FeSnF6 (R-3) | PBEsol | formation energy from the elements: -2.25 eV atom⁻¹
Lu3TeS2 (P-3m1) | PBEsol | formation energy from the elements: -1.67 eV atom⁻¹